Calculated properties

According to r2SCAN meta-GGA, Cd3Zn2Se3STe (Cm) (+2% uniaxial strain along [010], other dimensions held) has an E(ε) − E(0) of 2.676 meV per atom and a tension-positive uniaxial stress of 1.590 GPa.
At the DFT (PBEsol) level, SrTaP₂O₈ (C2/m, No. 12) (keeping the SrVP₂O₈ lattice) (remark: without LO-TO splitting) shows a highest-frequency Γ mode without LO–TO splitting of 1194 1/cm.
At the HSE06 hybrid DFT level, SrVZnF₆ (P312, No. 149) (remark: without LO-TO splitting) shows a highest-frequency Γ mode without LO–TO splitting of 436 1/cm.
According to WC, Hf₂Ti₂As (P-3m1, No. 164) (remark: doubtful: the average over energy may be far from the value at the Fermi level itself, and can even change the other way) has a mean density of states in a window of roughly ±0.2 eV centred on E_F of 0.952 states/eV per atom.
At the WC level, CdIn5 (P4/mmm) shows a mean density of states in a window of roughly ±0.2 eV centred on E_F of 0.468 states/eV per atom.
At the SevenNet-l3i5 (machine-learned potential) level, NaZrPO₅ (C2/c, No. 15) (remark: without LO-TO splitting) shows a highest-frequency Γ mode without LO–TO splitting of 1043 1/cm.
At the DFT (PBEsol) level, TiCuPtAl (F-43m, No. 216) shows a formation energy per atom of -0.7 eV/atom.
At the r2SCAN meta-GGA level, AgCu₃Al₂ (Cmmm, No. 65) (remark: without LO-TO splitting) shows a highest-frequency Γ mode without LO–TO splitting of 335 1/cm.